First-principles data

| formula | system | theory | remark | result |
|---|---|---|---|---|
| otherwise adsorbate-free Si0.5Ge0.5(001) 2×1 surface, epitaxially strained to Si (−2.0%) | reaction SiH2* → SiH* + H* (decomposition of an adsorbed fragment; the group's H moves to a surface Si atom that is two bonds from its site) bridging the two atoms of one dimer (Si and Si), surface cell area 2.36 nm² | transition-state theory on rev-vdW-DF2//r2SCAN+rVV10 | r2SCAN+rVV10 missed its lab check on barriers; one random arrangement of the alloy | log10 of the rate constant in s⁻¹ at 400 °C 5.8; log10 of the rate constant in s⁻¹ at 600 °C 7.4; log10 of the rate constant in s⁻¹ at 800 °C 8.5; log10 of the rate constant in s⁻¹ at 1000 °C 9.2 |
| silicon (100)-(2×1) with a single chlorine on each dimer atom | etch step Cl(g) → Cl (on the site's own Si), with the surface's Ge-Si (the named bond) parted (the first reaction of Cl• near the Si-Ge back bond of (*Ge)(*Si)SiCl2; once the site has reacted with 1 Cl2; Ge in place of one of the site's Si neighbours), surface unit cell of 1.18 nm² | transition-state theory on rev-vdW-DF2//r2SCAN+rVV10 | r2SCAN+rVV10 missed its lab check on barriers; another bond may react more easily; includes the strain of a crowded layer; semilocal DFT tends to lower or remove radicals' barriers; the path was followed in a higher electronic state; the saddle may be that of another motion | log10 k_ads→TS (s⁻¹) at 25 °C, adsorbed state as reactant 11.4; log10 k_ads→TS (s⁻¹) at 250 °C, adsorbed state as reactant 11.7; log10 k_ads→TS (s⁻¹) at 600 °C, adsorbed state as reactant 11.9 |
| amorphous SiO2 with 4.1 OH groups per square nanometer | reaction O-H* + SiMe3(OMe) → O-SiMe2(OMe)* + CH4 (first ligand exchange), surface cell area 1.45 nm² | transition-state theory on ωB97M-V//r2SCAN+rVV10 | r2SCAN+rVV10 missed its lab check on barriers; a higher saddle may lie on the way; one patch of a glass that a learned potential made; the reference surface relaxed to a lower form | log10 k_ads→TS (k in s⁻¹) at 100 °C -14.0; log10 k_ads→TS (k in s⁻¹) at 200 °C -8.5; log10 k_ads→TS (k in s⁻¹) at 300 °C -4.9; log10 k_ads→TS (k in s⁻¹) at 400 °C -2.4 |
| clean Si(001)-(2×1) apart from the reaction site | reaction Cl* + H* → HCl(g) (recombinative desorption) at neighbouring atoms of two dimers in one row (Si-Cl and C-H), surface cell area 2.36 nm² | transition-state theory on HSE06-D3(BJ)//r2SCAN+rVV10 | r2SCAN+rVV10 missed its lab check on barriers; a higher saddle may lie on the way; a state with two lone dangling bonds may have a lower, spin-polarized form; other bonds change too; the products lie above the transition state; the surface rearranged as it relaxed | log10 of the rate constant in s⁻¹ at 400 °C -4.5; log10 of the rate constant in s⁻¹ at 600 °C -0.2; log10 of the rate constant in s⁻¹ at 800 °C 2.5; log10 of the rate constant in s⁻¹ at 1000 °C 4.3 |
| H-covered Ge(110) with one adatom bound to each topmost Ge | etch step (*Ge)(*GeH)2GeF + HF(g) + HF(g) → (*Ge)(*GeH)GeF2 + *GeH2 + HF(g) (HF breaking the Ge-Ge chain bond, with a second HF as the proton's relay), 1.36 nm² supercell | transition-state theory on HSE06-D3(BJ)//r2SCAN+rVV10 | r2SCAN+rVV10 missed its lab check on barriers | log10 of the elementary-step rate constant in s⁻¹ from the adsorbed state at T = 25 °C -27.7; log10 of the elementary-step rate constant in s⁻¹ from the adsorbed state at T = 250 °C -10.5; log10 of the elementary-step rate constant in s⁻¹ from the adsorbed state at T = 600 °C -1.4 |
| clean Si0.75Ge0.25(001)-(2×1) with ain-plane = a_Si (ε = −1.0%) | reaction SiH4(g) → SiH3* + H* (dissociative adsorption) at the two atoms of one dimer (bare Ge and bare Ge), surface cell area 2.36 nm² | transition-state theory on HSE06-D3(BJ)//r2SCAN+rVV10 | r2SCAN+rVV10 missed its lab check on barriers; one random arrangement of the alloy | log10 k_ads→TS (k in s⁻¹) at 800 °C 9.2; log10 k_ads→TS (k in s⁻¹) at 1000 °C 9.7 |
| otherwise clean AlN(10-10) surface | reaction C2H5* + H* → C2H6(g) (recombinative desorption) at two bonded surface atoms (Al-C2H5 and N-H), surface cell area 1.23 nm² | transition-state theory on rev-vdW-DF2//r2SCAN+rVV10 | r2SCAN+rVV10 missed its lab check on barriers | log10 of the rate constant in s⁻¹ at 1100 °C 7.2; log10 of the rate constant in s⁻¹ at 1350 °C 8.1; log10 of the rate constant in s⁻¹ at 1600 °C 8.9 |
| pristine Mo(110) surface | reaction N2H4 → NH2* + NH2* (dissociative adsorption), surface cell area 1.12 nm² | transition-state theory on rev-vdW-DF2//r2SCAN+rVV10 | r2SCAN+rVV10 missed its lab check on barriers | log10 k_ads→TS (k in s⁻¹) at 100 °C 10.8; log10 k_ads→TS (k in s⁻¹) at 200 °C 11.4; log10 k_ads→TS (k in s⁻¹) at 300 °C 11.8; log10 k_ads→TS (k in s⁻¹) at 400 °C 12.1 |